First-principles data

MACE-MPA-0 (machine-learned potential) run on SrAl2B2S7 [R32] finished: volume = 26.9 Å³/atom
DFT (PBE) run on Zn2SeTe [P3m1], -3.6% uniaxial strain along [0001], other dimensions held finished: mean electron mass = 0.10 m_e
DFT (PBE) run on PbCd2Se3 [P-3m1] finished: volume = 25.7 Å³/atom
PBE+D3(BJ) run on CuO2 [Cmcm] finished: energy of formation = -0.01 eV/atom
DFT (PBE) run on Nb2MoN3 [P-6m2] (remark: doubtful: it includes the strain energy of another functional's geometry) finished: energy of formation = -0.86 eV/atom
PET-OMAD-S (machine-learned potential) run on LiPtAuGa [F-43m] finished: lowest optical phonon at the zone centre (negative if imaginary) = 122.9 cm⁻¹
SevenNet-0 (machine-learned potential) run on SrPbZr2O6 [I-42m], +1% uniaxial strain along [100] finished: energy relative to the unstrained cell = 0.763 meV/atom, uniaxial stress, positive in tension = 1.690 GPa
DFT (LDA) run on ordered In2S1.5Te1.5 [Immm], under 2 GPa finished: lattice constant a = 4.139 Å, lattice constant b = 5.795 Å, lattice constant c = 19.85 Å, density = 6.546 g/cm³, mean distance to the nearest neighbour = 2.773 Å, mean distance from the In site to its first shell of neighbours = 2.836 Å